Simulation summary

Q: What does r²SCAN give for a Si dangling bond (backed by two Si and one Ge, a centre of the Pb family) with added S near the interface of SiO2 on Si0.75Ge0.25(001) strained to Si (0.9 Å into the Si0.75Ge0.25 from interface 1) (remark: one site in one model; one charge is only metastable; a lower structure may be missing; the same calculation in HSE06 missed its lab check)?
A: The ε(0/-1) − E_VBM, Si₀.₇₅Ge₀.₂₅ is -0.07 eV.